Calculated properties

compound; space group; case; functional; remark; solution energy (against bulk Pd and bulk Nb) [eV]
niobium silicide NbSi₂; P6₂22; Pd incorporated on the Nb sublattice; PBEsol on r2SCAN geometries; not checked against measurements; 1.79